rev-vdW-DF2//r2SCAN+rVV10 run on bare TiN(100), reaction Ru(tmm)(CO)3 → Ru(tmm)(CO)2* + CO* (Ru(tmm)(CO)3 = tricarbonyl(trimethylenemethane)ruthenium) at a full inhibitor layer of iodoethane (bound by EtI → C2H5* + I*; 1.7 per nm²), 1.78 nm² cell (remark: not checked against measurements) finished: reaction energy with the products still adsorbed, referenced to the separated reactants = -1.11 eV
transition-state theory on r2SCAN+rVV10 run on amorphous HfO2 with 6.7×10¹⁴ OH/cm², reaction CoCp2 → Co(C5H5)* + C5H5* (CoCp2 = bis(cyclopentadienyl)cobalt), surface cell area 1.19 nm², p = 10 Pa (remark: this method missed its lab check on sticking probabilities; a lower path may exist; a spin crossing wasn't calculated; a structure isn't fully relaxed; its electronic state is in doubt; one patch of a glass that a learned potential made; the path was followed in a higher electronic state; the product can fall back, so it assumes a further step that takes 1 s; the saddle covers only part of the step; with estimated vibrations) finished: log10 of the net rate per site in s⁻¹ at 150 °C, ignoring competing reactions = -15.2, log10 of the net rate per site in s⁻¹ at 250 °C, ignoring competing reactions = -14.9, log10 of the net rate per site in s⁻¹ at 350 °C, ignoring competing reactions = -14.7, log10 of the net rate per site in s⁻¹ at 450 °C, ignoring competing reactions = -14.5
r2SCAN+rVV10 run on bare Cu(111), bis(cyclopentadienyl)dimethylhafnium adsorbed on a full inhibitor layer of aniline (bound by aniline → C6H6N* + ½ H2; 5.4 per nm²), less one molecule per cell,, 1.48 nm² cell (remark: not checked against measurements) finished: molecular adsorption energy, E(surface + molecule) − E(surface) − E(molecule) = -0.56 eV
transition-state theory on HSE06-D3(BJ)//r2SCAN+rVV10 run on amorphous Al2O3 with 7.2×10¹⁴ OH/cm², reaction O-[C4H11Si]* + MoO2Cl2 → O-MoOCl2(O[C4H11Si])* at a full inhibitor layer of butylsilane (bound by SiH3(nBu) + H* → SiC4H11* + H2; 2.7 per nm²), surface cell area 1.11 nm², p = 10 Pa (remark: not checked against measurements; from a constrained structure, not a true saddle; one patch of a glass that a learned potential made; the product can fall back, so it assumes a further step that takes 1 s; the slab has a lower form; with estimated vibrations) finished: log10 of the net rate per site in s⁻¹ at 250 °C, ignoring competing reactions = -2.2, log10 of the net rate per site in s⁻¹ at 400 °C, ignoring competing reactions = -4.9, log10 of the net rate per site in s⁻¹ at 550 °C, ignoring competing reactions = -6.6
transition-state theory on rev-vdW-DF2//r2SCAN+rVV10 run on W(110), with half a layer of O in threefold hollows (2×1), reaction Hf(NMe2)4 → C8H23HfN4* + H* (by C-H scission, on the surface's metal atoms; Hf(NMe2)4 = tetrakis(dimethylamido)hafnium) at a full inhibitor layer of butanethiol (bound by BuSH → C4H9S* + ½ H2; 5.3 per nm²), 1.70 nm² cell, gas at 10 Pa (remark: not checked against measurements; from a constrained structure, not a true saddle; with estimated vibrations) finished: Arrhenius parameter Ea for the rate constant from the adsorbed state at 250 °C = 4.04 eV, log k (base 10, k in s⁻¹) for the surface reaction from the adsorbed state at 250 °C = -30.8, base-10 logarithm of the reactive sticking coefficient, 250 °C = -46.2
ωB97M-V//r2SCAN+rVV10 run on non-crystalline Si3N4 with 4.3 surface NH2 and 4.3 surface NH per square nanometer, reaction N-H* + Ru(EtCp)2 → N-Ru(EtCp)* + EtCpH (Ru(EtCp)2 = bis(ethylcyclopentadienyl)ruthenium) at a full inhibitor layer of 1,2-ethanedithiol (bound by ethanedithiol + NH2* → C2H5S2* + NH3; 3.4 per nm²), less one molecule per cell,, surface cell area 1.16 nm² (remark: not checked against measurements; its edge-sharing tetrahedra may be unusually reactive; one patch of a glass that a learned potential made; the reference layer relaxed to a lower form; the slab has a lower form) finished: reaction energy with the products still adsorbed, referenced to the separated reactants = 1.42 eV
transition-state theory on r2SCAN+rVV10 run on pristine Ru(0001), reaction HfCpCl3 → Hf(C5H5)Cl2* + Cl* (HfCpCl3 = trichloro(cyclopentadienyl)hafnium) at a full inhibitor layer of acetylacetone (enol) (bound by Hacac → C5H7O2* + ½ H2; 2.5 per nm²), surface cell area 1.57 nm², p = 10 Pa (remark: not checked against measurements; from a constrained structure, not a true saddle; the inhibitors move aside, over an unknown barrier; the top may be a constrained point on the way into the layer; with estimated vibrations) finished: log k (base 10, k in s⁻¹) for the surface reaction from the adsorbed state at 250 °C = 1.1
r2SCAN+rVV10 run on bare c-TaN(100) (distorted), reaction Hf(NMe2)4 → C8H23HfN4* + H* (by C-H scission, on the surface's metal atoms; Hf(NMe2)4 = tetrakis(dimethylamido)hafnium) at a full inhibitor layer of 3-hexyne (bound by hexyne → C6H9* + ½ H2; 3.2 per nm²), less one molecule per cell,, surface cell area 1.54 nm² (remark: not checked against measurements; an unconfirmed saddle; its electronic state is in doubt; the ideal slab's distortion is peculiar to this cell) finished: ETS relative to the separated reactants = 0.13 eV, ΔE‡ (from the adsorbed state) = 1.24 eV, change in transition-state energy on inhibition, inhibited minus uninhibited, most favourable site on each surface = 3.55 eV
r2SCAN+rVV10 run on pristine Pt(111), MoCl5 adsorbed on a full inhibitor layer of pyridine (bound by pyridine → C5H4N* + ½ H2; 4.2 per nm²), surface cell area 1.67 nm² (remark: not checked against measurements; the adsorbed precursor is ionized, so this holds only at about one per cell) finished: molecular adsorption energy, E(surface + molecule) − E(surface) − E(molecule) = -2.30 eV
r2SCAN+rVV10 run on a-WO3 surface (4.1 OH nm⁻²) representing the native oxide of tungsten, reaction O-[C5H13O2Si]* + MoO2Cl2 → O-MoO2Cl* + [C5H13O2Si]Cl at a full inhibitor layer of trimethoxy(propyl)silane (bound by Si(nPr)(OMe)3 + H* → SiC5H13O2* + CH4O; 2.0 per nm²), surface cell area 1.46 nm² (remark: an unconfirmed saddle; one patch of a glass that a learned potential made) finished: d(Si–Cl) of the reacting pair at the TS = 3.13 angstrom, d(Mo–O) of the reacting pair at the TS = 2.67 angstrom, d(Si–O) of the reacting pair at the TS = 2.06 angstrom, d(Mo–Cl) of the reacting pair at the TS = 2.43 angstrom
rev-vdW-DF2//r2SCAN+rVV10 run on hydroxylated h-La2O3(0001) with 10.0 OH nm⁻², tricarbonyl(2,3-dimethylbutadiene)ruthenium adsorbed, surface cell area 1.20 nm² (remark: not checked against measurements; the slab has a lower form; the surface has many forms, and lower ones may exist) finished: molecular adsorption energy, E(surface + molecule) − E(surface) − E(molecule) = -0.64 eV
HSE06-D3(BJ)//r2SCAN+rVV10 run on amorphous InGaZnO4 with 6.9 OH per nm², reaction O-H* + Hf(MeCp)2Me(OMe) → O-Hf(MeCp)2Me* + MeOH (Hf(MeCp)2Me(OMe) = methoxo(methyl)bis(methylcyclopentadienyl)hafnium), 1.16 nm² cell (remark: r2SCAN+rVV10 missed its lab check on barriers; one patch of a glass that a learned potential made; the slab has a lower form) finished: ΔE‡ (from the adsorbed state) = 0.56 eV, ETS relative to the separated reactants = -1.10 eV
optB88-vdW//r2SCAN+rVV10 run on Si(100)-(2×1):OH,H (one pair per dimer, OH confined to one side of the dimer row), reaction O-H* + RuCp2 → O-Ru(C5H5)* + CpH (RuCp2 = bis(cyclopentadienyl)ruthenium), surface cell area 1.18 nm² (remark: r2SCAN+rVV10 missed its lab check on barriers) finished: ΔE‡ (from the adsorbed state) = 2.05 eV, ETS relative to the separated reactants = 1.11 eV
HSE06-D3(BJ)//r2SCAN+rVV10 run on amorphous Ta2O5 with 4.7×10¹⁴ OH/cm², reaction O-H* + Ru(cymene)(chd) → O-Ru(chd)(cymene·H)* (Ru(cymene)(chd) = (1,3-cyclohexadiene)(p-cymene)ruthenium), surface cell area 1.27 nm² (remark: not checked against measurements; one patch of a glass that a learned potential made; the slab has a lower form) finished: reaction energy with the products still adsorbed, referenced to the separated reactants = -0.54 eV
r2SCAN+rVV10 run on pristine Ir(111), reaction Ru(tmm)(CO)3 → C7H5O3Ru* + H* (by C-H scission; Ru(tmm)(CO)3 = tricarbonyl(trimethylenemethane)ruthenium) at a full inhibitor layer of aniline (bound by aniline → aniline*; 1.3 per nm²), surface cell area 1.59 nm² (remark: other bonds change too) finished: d(C–H) of the reacting pair at the TS = 1.43 angstrom, d(H–Ir) of the reacting pair at the TS = 1.66 angstrom, d(C–Ir) of the reacting pair at the TS = 2.19 angstrom
transition-state theory on optB88-vdW//r2SCAN+rVV10 run on amorphous SiO2 with 4.1×10¹⁴ OH/cm², H2 adsorbed on a full inhibitor layer of butyltrihydroxysilane (bound by Si(nBu)(OH)3 + H* → SiC4H11O2* + H2O; 2.8 per nm²), surface cell area 1.45 nm², p = 10 Pa (remark: r2SCAN+rVV10 missed its lab check on layers' densities and losses; one patch of a glass that a learned potential made; the slab has a lower form) finished: log10 of the fractional coverage of physisorbed or chemisorbed intact molecules in equilibrium with the gas at 250 °C, not counting reactions = -7.0
HSE06-D3(BJ)//r2SCAN+rVV10 run on Ge(100)-(2×1):H with one H per dimer atom, reaction Ge-H* + SiHCl3 → Ge-SiHCl2* + HCl, surface cell area 1.28 nm² (remark: r2SCAN+rVV10 missed its lab check on barriers) finished: ΔE‡ (from the adsorbed state) = 1.72 eV, ETS relative to the separated reactants = 1.25 eV
transition-state theory on optB88-vdW//r2SCAN+rVV10 (no better than guessing on published processes) run on H:Si(110) with one H per top Si atom vs a-SiO2 (4.1 OH nm⁻²), initial uptake of (cyclopentadienyl)tris(dimethylamido)hafnium with no inhibitor, partial pressure of the precursor: 10 Pa (remark: r2SCAN+rVV10 missed its lab check on sticking probabilities; first steps on ideal surfaces, not a film's selectivity; one patch of a glass that a learned potential made; the slab has a lower form; this approach missed its lab check on selectivity; uptake on H-terminated Si(110) may be too high) finished: log10 of the uptake rate on H-terminated Si(110) over that on SiO2 at 150 °C = -6.5, log10 of the uptake rate on H-terminated Si(110) over that on SiO2 at 250 °C = -6.6, log10 of the uptake rate on H-terminated Si(110) over that on SiO2 at 350 °C = -6.5